Crystal & Symmetry & Case & Functional & Remark & Result \\
\hline
Al$_{4}$RhYGe$_{2}$ & R$\bar{3}$m, no. 166 & - & DFT (PBEsol) & - & average volume per atom 18.9 A^3/atom \\
Y3Pt8Cu & P1 & - & MS-B86bl & - & electronic DOS in a window of about ±0.4 eV centered on the Fermi energy 0.568 states/eV per atom \\
(101)-oriented ZnPt$_{5}$ surface & P4/mmm, no. 123 & 10.7 Å thin film & r2SCAN meta-GGA & - & work function φ 5.03 eV \\
VTiGe & I4/mmm, no. 139 & - & HSE06 hybrid DFT & - & electronic DOS in a window of about ±0.4 eV centered on the Fermi energy 0.438 states/eV per atom \\
Al$_{2}$BiTiO$_{6}$ & R3, no. 146 & neutral Ti vacancy, 40-atom supercell, referenced to the pure elements & r2SCAN+D3(BJ) & doubtful: it includes the strain energy of another functional's geometry & formation enthalpy 2.40 eV \\
Cu$_{5}$Au$_{6}$ & Immm, no. 71 & - & r2SCAN+SOC & - & electronic DOS in a window of about ±0.4 eV centered on the Fermi energy 0.280 states/eV per atom \\
Ga$_{2}$NiRh$_{4}$Mn & P4/mmm, no. 123 & neutral Ga vacancy (site 1 of 2), calculated in a cell of 32 atoms & r2SCAN meta-GGA & - & electronic DOS in a window of about ±0.4 eV centered on the Fermi energy 0.597 states/eV per atom; spin polarization near E$_{F}$ 20.67 %; total magnetic moment per cell 26.87 μB; largest on-site spin moment 3.909 μB \\
AgY$_{4}$ & I4/m, no. 87 & - & r2SCAN meta-GGA & - & electronic DOS in a window of about ±0.4 eV centered on the Fermi energy 1.248 states/eV per atom \\
(10$\bar{1}$0)-oriented HgPo surface & P3$_{1}$21, no. 152 & 9.3 Å thin film & TASK & - & calculated VBM–CBM gap 0.00 eV \\
TaTe$_{4}$Cl & C2/c, no. 15 & - & r2SCANh & - & calculated VBM–CBM gap 0.59 eV \\
Sr2Sn2Bi & - & (110) film, about 9 Å thick (on the ordered crystal's own axes), with Cd for the outermost Sn & TM & - & work function φ 2.67 eV \\
Ti2CuAl3 & P3m1 & Pt substituting for Cu, 1 in 4 & r2SCAN meta-GGA & - & electronic DOS in a window of about ±0.4 eV centered on the Fermi energy 0.682 states/eV per atom \\